Computed values

Within TM, the (10-10) facet of scandium zirconium nitride (ScZr2N3) (space group No. 164) (5.5 Å thick) (remark: doubtful: it includes the strain energy of another functional's geometry) is found to have a surface formation energy of 3.3 J m-2.

The (110) surface of MgRhSb (space group F-43m) (8.7 Å film) was studied in PET-OMat-S (machine-learned potential), where its surface formation energy equals 0.9 J m-2.

Within HSE06, the (100) facet of intermetallic Rh2AgGa2 (space group No. 127) (10.6 Å thick) (remark: doubtful: it includes the strain energy of another functional's geometry) is found to have a surface formation energy of 1.7 J m-2.

The (100) surface of YZnSn2 (space group P4/nmm) (4.3 Å film) was studied in PBEsol, where its surface formation energy equals 1.0 J m-2.

Within PBEsol, the (010) facet of calcium gallium germanide (Ca3Ga2Ge2) (space group No. 71) (4.4 Å thick) is found to have a surface formation energy of 1.0 J m-2.

The (11-20) facet of silver chloride (AgCl) (space group No. 160) (8.4 Å thick) was studied in PBEsol, where its surface formation energy equals 0.1 J m-2.

The (100) facet of Hf5C4N (space group No. 12) (18.7 Å thick) was studied in PET-MAD-S 1.6 (machine-learned potential), where its surface formation energy equals 4.3 J m-2.

Within PBEsol, the (101) facet of U2O2Te (space group No. 139) (7.4 Å thick) is found to have a surface formation energy of 1.2 J m-2.

Within PET-OMAD-S (machine-learned potential), the (010) facet of intermetallic ScPdAu4 (space group No. 12) (12.9 Å thick) is found to have a surface formation energy of 1.3 J m-2.

Within HISS, the (001) facet of scandium zinc nitride (Sc2ZnN) (space group No. 63) (8.8 Å thick) (remark: doubtful: it includes the strain energy of another functional's geometry) is found to have a surface formation energy of 1.5 J m-2.

Within PET-MAD-S 1.6 (machine-learned potential), the (110) facet of intermetallic Ir3InAl2 (space group No. 123) (6.3 Å thick) is found to have a surface formation energy of 2.0 J m-2.

Within r²SCAN+rVV10, the (110) facet of intermetallic Y8Zn2In (space group No. 12) (14.4 Å thick) (remark: doubtful: it includes the strain energy of another functional's geometry) is found to have a surface formation energy of 1.2 J m-2.

The (001) surface of LuNiAl2 (space group Cmcm) (16.9 Å film) was studied in MACE-MPA-0 (machine-learned potential), where its surface formation energy equals 1.7 J m-2.

The (10-11) facet of aluminum diboride (AlB2) (space group No. 191) (10.2 Å thick) was studied in LDA (remark: doubtful: it includes the strain energy of another functional's geometry), where its surface formation energy equals 1.8 J m-2.

The (110) surface of Hf2NiC (space group Cmcm) (9.8 Å film) was studied in MACE-MPA-0 (machine-learned potential), where its surface formation energy equals 2.3 J m-2.

Within rVV10, the (001) facet of intermetallic CrAl12 (space group No. 204) (11.2 Å thick) (remark: doubtful: it includes the strain energy of another functional's geometry) is found to have a surface formation energy of 1.3 J m-2.